Calculated properties

HfSiO₄ [F-43m] / GGA-PBEsol / cell length a 8.246 angstrom
PbSnSeTe [R3m], (11-20) slab, thickness t = 8.8 Å / LDA / conduction band minimum below the vacuum level 4.14 eV
WSeTe [P-6m2] / rev-vdW-DF2 / cell length a 3.415 angstrom / c-axis length 13.62 angstrom
AgAl intermetallic [R-3m], (10-11) slab, thickness t = 10.2 Å / PBE+D3 (remark: doubtful: it includes the strain energy of another functional's geometry) / surface formation energy 1.26 J m-2
PdAuSn₈ intermetallic [C222] / GGA-PBEsol (remark: without LO-TO splitting) / ω_max(Γ) 161 cm-1
perovskite MgGeO3 [Pnma], (001) surface, 5.0 Å film / r²SCAN / surface formation energy 1.43 J m-2
Hf₅Co₄Ni intermetallic [P4/mmm] / PET-OMat-S (machine-learned potential) / Voigt–Reuss–Hill shear modulus 52.25 GPa / E_VRH 139.8 GPa / elastic tensor component C11 213.5 GPa / elastic tensor component C12 104.8 GPa / elastic tensor component C13 110.8 GPa / elastic tensor component C33 216.3 GPa
Sc2InGaO6 [R3], neutral Sc interstitial, 40-atom cell, from the pure elements / GGA-PBEsol / defect formation energy 1.06 eV
BaTeO₃ [P2₁/m], (001) slab, thickness t = 20.3 Å / GGA-PBEsol / surface formation energy 0.19 J m-2
GaB5As6 [Cm], neutral Ga-on-B antisite (site 4 of 5), 36-atom cell / PBEsol+D3 / calculated width of the largest electronic gap close to E_F 0.350 eV / calculated E_LUMO − E_HOMO 0.350 eV
TaNbN₂ (tantalum niobium nitride) [Pmm2], (010) slab, thickness t = 13.2 Å / BLYP / work function φ 3.55 eV
Ta₃Nb₂N₅ (tantalum niobium nitride) [Amm2], sulfur atom occupying a nitrogen lattice site (site 2 of 5), with 20% sulfur / GGA-PBEsol / density of states N(E) averaged over approximately E_F ± 0.4 eV 0.235 states/eV per atom
RbLiF₂ (rubidium lithium fluoride) [C2/c], (001) slab, thickness t = 11.6 Å / SevenNet-l3i5 (machine-learned potential) / surface formation energy 0.37 J m-2
InGa₂As₃ (indium gallium arsenide) [P3m1], neutral gallium vacancy defect (site 1 of 4), periodic cell with 36 atoms / PBE+D3 (remark: doubtful: the moment doesn't fit the electron count, so bands are partly filled on this k-mesh) / total spin magnetic moment of the cell 1.973 μ_B / max. atomic spin moment m_s 0.384 μ_B
ScCdInO4 [R3m], (11-20) surface, 6.8 Å film / LDA / ionization potential 5.92 eV
PbCdSSe [P63mc] / GGA-PBE / lowest zone-centre optic mode frequency (negative when imaginary) 11.62 cm-1
Fe3Co2Ni [P4/mmm], (110) surface, 8.0 Å film / vdW-DF / density of states N(E) averaged over approximately E_F ± 0.2 eV 0.702 states/eV per atom / near-E_F spin polarization -57.59 % / max. atomic spin moment m_s 2.898 μ_B
TaS2 [R-3m], sheet, 1 layer / RPBE (remark: doubtful: it includes the strain energy of another functional's geometry) / E_f -1.03 eV per atom
Fe₄SeTe₃ [Fmm2] / GGA-PBE / mean atomic volume 22.9 Å³/atom
NaLaOSe [R3m], (11-20) slab, thickness t = 8.0 Å / GGA-PBE / mean distance to the closest neighbouring atom 2.375 angstrom / separation of the film's two opposite outermost atomic planes 7.070 angstrom / minimum distance between any two atoms 2.174 angstrom
LaRuSi [P4/nmm], Cu substituting for Ru, 1 in 8 / GGA-PBE (remark: doubtful: it includes the strain energy of another functional's geometry) / energy of substitution 0.95 eV
corundum-type In₂O₃, (0001) slab, thickness t = 9.7 Å / GGA-PBE / conduction band minimum below the vacuum level 4.98 eV [experiment: In2O3 (Ia-3): electron affinity 4.5 eV]
MgCdSTe [P3m1], silver atom occupying a cadmium lattice site, +1% biaxial strain in the (0001) plane (indexed on the ordered cell), 25% Ag doping / HSEsol / calculated width of the largest electronic gap close to E_F 1.574 eV / calculated E_LUMO − E_HOMO 0.000 eV
In₂Ga₃AlP₆ (indium gallium aluminum phosphide) [P3m1], neutral gallium vacancy defect (site 2 of 3), periodic cell with 36 atoms / r2SCAN+D3(BJ) (remark: doubtful: the moment doesn't fit the electron count, so bands are partly filled on this k-mesh) / total spin magnetic moment of the cell 1.689 μ_B / max. atomic spin moment m_s 0.251 μ_B
SnSi₂CGe₂ [Cm], bismuth atom occupying a tin lattice site (next to 2 C), with 16.7% bismuth / LDA / density of states N(E) averaged over approximately E_F ± 0.4 eV 0.186 states/eV per atom
α-cristobalite SiO₂ [P4₃2₁2], (001) slab, thickness t = 12.0 Å / LDA / mean distance to the closest neighbouring atom 1.593 angstrom / separation of the film's two opposite outermost atomic planes 10.87 angstrom / minimum distance between any two atoms 1.519 angstrom
Nb₂AsP [Imm2], (010) slab, thickness t = 8.5 Å / GGA-PBEsol / work function φ 4.62 eV
In2SbCl [P-6m2], sheet, 3 layers / rev-vdW-DF2 / cleavage energy -0.38 J m-2
CdMg₃O₄ (cadmium magnesium oxide) [P-4m2], gallium atom occupying a magnesium lattice site (site 2 of 2), 1 of 12 replaced / r²SCAN / cell length a 3.314 angstrom / c-axis length 9.413 angstrom / average bond length at the dopant site (4 nearest neighbors) 1.888 angstrom / atomic volume change ΔΩ/Ω_0 0.476 %
Y₂LuScO₆ (yttrium lutetium scandium oxide) [R3] / MACE-MPA-0 (machine-learned potential) / transverse acoustic velocity v_T in polycrystalline form 3.430 km/s / elastic Debye temperature θ_D 476.0 K
GeSiO₄ [P2₁], (001) slab, thickness t = 14.3 Å / SevenNet-0 (machine-learned potential) / surface formation energy 1.44 J m-2
In2GaAlSb4 [Cm], (010) surface, 4.5 Å film / GGA-PBE / ionization potential 4.89 eV